When Ir₅Bi in P-3 is calculated with r2SCAN meta-GGA, the heat of formation is 0.0 eV per atom.
When CaMn3Tc4O12 in Im-3 is calculated with r2SCAN+U, the magnetic moment per atom is 0.0 Bohr magnetons per atom.
When Ni₂FeSbO₆ in R3 is calculated with HSE06 hybrid DFT, the heat of formation is -1.5 eV per atom.
When Ca₂FeGaO₅ in Ima2 is calculated with r2SCAN meta-GGA, the heat of formation is -2.5 eV per atom.
We ran r2SCAN meta-GGA on KNaVMoO₆ in P4/nmm and found that its V/N is 11 Å3/atom.
We ran PBEsol+DMFT at 600 K with a fixed double counting on Co₂AlS₄ in Fd-3m (double counting: fixed, bands: pbesol, kelvin: 600) and found that its spectral weight on magnetic ions normalised to the total at the poorer edge of the DMFT energy gap, assigned 0 if there is no gap or a broad band sets it is 0.00 %.
We ran r2SCAN meta-GGA on SrSnC in Cmcm and found that its magnetic moment per atom is 0.0 Bohr magnetons per atom.
When KNaW₂O₆ in P4/mmm is calculated with r2SCAN meta-GGA, the bulk modulus is 228 GPa.
When Zn₄SnO₅ in Iba2 is calculated with r2SCAN+rVV10, the heat of formation is -1.6 eV per atom.
We ran HSE06+D3 on Bi4Te5 in P-3m1 and found that its computed E_g (direct) is 0.08 eV and its ρ is 8.38 g/cm³.
We ran r2SCAN meta-GGA on BaInAlSi in I4/mmm and found that its ρ is 4.21 g/cm³, its formation energy ΔE_cp relative to the most competing phases is 208 meV/atom, its cohesive energy E_c is 3.44 eV per atom and its D(E_F) is 0.48 per eV per atom.
We ran r2SCAN meta-GGA on Li3Sb in Fm-3m and found that its heat of formation is -0.7 eV per atom.
We ran r2SCAN meta-GGA on CrGa₄Ge in P4/mmm and found that its V/N is 19 Å3/atom.
We ran rev-vdW-DF2 on NbMoO3BrF4 in P-1 and found that its computed E_g is 1.9 eV.
When Li₂VF₆ in P4₂/mnm is calculated with r2SCAN+U, the bulk modulus is 57 GPa.
We ran HSE06 hybrid DFT on double perovskite Sr₂MgOsO₆ and found that its site magnetic moment (max.) is 0.87 μ_B, its J_s is 0.00 T and its energetic preference for ferromagnetism over the lowest-lying alternative ordering is -20 meV per magnetic atom.